Calculated properties

Q: What does r2SCAN ΔSCF give for a Ga atom (neighbours O at 1.84, 1.85 and 1.87 Å; H at 1.59 Å; nearest metal Zn at 2.69 Å; 1.59 Å from the defect) at an O vacancy holding two H (charge 0; as two H on metals; the missing O was bonded to 1 In, 1 Ga and 1 Zn; nearest metals Ga at 1.9 Å, Zn at 2.3 Å, In at 2.5 Å, Ga at 2.8 Å and Ga at 3.1 Å) in amorphous-phase InGaZnO4 (remark: not checked against measurements; a learned potential made the glass; includes a lasting rearrangement of the glass)?
A: The Ga 2p chemical shift in binding energy, referenced to the average of all Ga sites in the defect-free film is -0.08 eV.